Computed values

A (010) slab of LiLa2RuO6 (P2_1/c) (film thickness 11.6 Å) was studied in DFT (PBE) (remark: not the ground state), where its ionization potential equals 5.02 eV.

Within PET-MAD-S 1.6+D3(BJ) (machine-learned potential), ordered WSe1.5Te0.5 (C2/m) is found to have a volume of 21.9 Å³ per atom.

Within DFT (PBEsol), tin incorporated on the aluminum sublattice (next to 4 Rh and 4 Ru) in Ru3Rh2Al5 (C2/m) (dopant: Sn, 10%) (remark: doubtful) is found to have a density of states within about 0.4 eV of the Fermi level of 0.368 states/eV per atom.

The neutral oxygen vacancy (site 2 of 8) in ordered Sn0.5Ge0.25Si0.25O2 (Pm) (supercell size: 48 atoms) was studied in DFT (PBEsol), where its theoretical widest gap near the Fermi level equals 1.042 eV and its theoretical gap between filled and empty levels equals 1.042 eV.

A (110) slab of ordered Mg0.8Zn0.2O (I4/m) (film thickness 14.2 Å) was studied in DFT (PBEsol), where its ionization potential equals 4.77 eV.

A15 Nb3Au was studied in rev-vdW-DF2, where its energy of formation equals -0.13 eV per atom.

Within HSE06@PBE, a (11-20) slab of ordered Al0.5Ga0.5P (P3m1) (film thickness 7.8 Å) is found to have an ionization potential of 6.15 eV.

Within DFT (PBE), ordered InP0.5As0.25Sb0.25 (Pmm2) is found to have an energy of formation of -0.18 eV per atom.

Ag3In4Sb (Pm) was studied in r2SCAN+rVV10, where its theoretical band gap equals 0.00 eV.

A (110) slab of CsCl-type SiCo (Pm-3m) (film thickness 5.9 Å) was studied in PET-OMat-S (machine-learned potential), where its surface energy equals 0.85 J/m².

BaPtSi3 (I4mm) was studied in DFT (LDA), where its theoretical band gap equals 0.00 eV. Measurements on it find a band gap of 0 eV (BaNiSn3 type, a metal, no gap).

Within HSE06@PBE, the neutral sulfur vacancy in a sheet of GaS (supercell size: 36 atoms) is found to have a theoretical widest gap near the Fermi level of 1.540 eV and a theoretical gap between filled and empty levels of 1.540 eV.

Within MACE-MPA-0 (machine-learned potential), C substituting for Ge in Si3Ge (Imm2) (1 in 8) is found to have a substitution energy of 1.71 eV.

Within DFT (PBE), a (010) slab of TiPtGe2 (Pmc2_1) (film thickness 12.9 Å) is found to have a density of states within about 0.2 eV of the Fermi level of 0.765 states/eV per atom.

Within DFT (LDA), Mn substituting for Fe in Cr3Fe3Ir2 (P-6m2) (1 in 9) (remark: doubtful) is found to have a density of states within about 0.4 eV of the Fermi level of 1.034 states/eV per atom.

Within DFT (PBEsol), the neutral oxygen vacancy in ordered Hf0.5Zr0.5O2 (I4_1/a) (supercell size: 24 atoms) is found to have a largest shift of a host atom of 0.166 Å.